Calculated properties

Formula & System & Method & Remark & Result \\
\hline
free-standing (011) slab of polar orthorhombic (Pca21) Hf0.5Zr0.5O2 with 8 cation layers & P along c, Hf and Zr ordered on alternate planes, F substituted for 3 O per 37 Å² on each face, 2 F per O removed & PBEsol on r2SCAN+rVV10 geometries & not checked against measurements & total energy of the corresponding bulk phase relative to the bulk m-phase (P21/c) 55.2 meV per cation; vacuum level of the positively polarized surface relative to the negatively polarized surface -1.08 eV \\
free-standing (011) slab of polar orthorhombic (Pca21) ZrO2 with 8 cation layers & polar axis along c, each face with 3 extra O in peroxide form per 38 Å² surface cell & r2SCAN+rVV10 & not checked against measurements & total energy of the corresponding bulk phase relative to the bulk m-phase (P21/c) 34.8 meV per cation; vacuum level of the positively polarized surface relative to the negatively polarized surface -0.82 eV \\
free-standing (100) slab of nonpolar orthorhombic (Pbcn) HfO2 with 2 cation layers & indices in the a, b, c = 4.9, 5.7, 5.2 Å setting, adsorbate-free & PBEsol on r2SCAN+rVV10 geometries & not checked against measurements & total energy of the corresponding bulk phase relative to the bulk m-phase (P21/c) 133.1 meV per cation \\